First-principles data

[RPBE + defect scattering theory] Al3Y [P63/mmc], Cl on Al's site (remark: not checked against measurements): average residual resistivity per at.% over crystal directions, dilute limit = 54.8 μΩ cm per at.%
[PBEsol + defect scattering theory] RuAl [Pm-3m], interstitial S (remark: not checked against measurements): residual resistivity per atomic percent in the dilute limit = 4.84 μΩ cm per at.%